At the r²SCAN+SOC level, the O4PtRu (010) surface in P2_1/c, monoclinic (slab thickness = 6.7 Å) shows a N(E) within ~0.2 eV of EF of 0.760 states/eV per atom.